Computed values

Q: What does HISS+SOC give for a nanosheet of Ca$_{2}$PbI$_{6}$ (space group P$\bar{3}$1m) (1 ML)?
A: The theoretical smallest direct gap is 3.777 eV.

Q: What does PBEsol give for AgCu$_{3}$ (space group Imma)?
A: The elastic Debye temperature is 316.2 K.

Task: estimate the r2SCAN result for the (101) surface of La5In3 (space group I4/mcm) (8.3 Å film).
Answer: mean distance to the nearest neighbour 3.256 Å, distance between the film's outermost nuclei 6.575 Å and shortest distance between two atoms 3.027 Å

Q: What does r2SCAN+D3(BJ) give for a Se dopant on a P site (Se$_{P}$) (site 2 of 4) in In$_{4}$GaP$_{4}$Sb (space group Cm) (1 of 12 replaced)?
A: The theoretical gap between filled and empty levels is 0.000 eV.